Formula; Symmetry; Case; Theory; Remark; Result
InGaZnO4; P2/m; vacancy of Ga next to interstitial H, Ga and Zn ordered in rows, charge -1, spin 1/2, about C1 symmetry, nucleus: In with 6 O at 2.12 to 2.26 Å, 4.76 Å from the atom with the most spin; HSE06; this charge is never the stable one; "¹¹⁵In nuclear quadrupole coupling constant 185 MHz; electric field gradient asymmetry parameter 0.55; Voronoi spin population of the atom 0.000 electrons"
bixbyite In2O3; Ia-3; vacancy of In next to interstitial H, charge -1, spin 1/2, on the In site with 6 O at a mean 2.19 Å, about C1 symmetry, nucleus: In with 6 O at 2.13 to 2.25 Å, 2.25 Å from the atom with the most spin; PBEsol on HSE06 geometries; this charge is never the stable one; "¹¹⁵In nuclear quadrupole coupling constant 132 MHz; Voronoi spin population of the atom -0.005 electrons"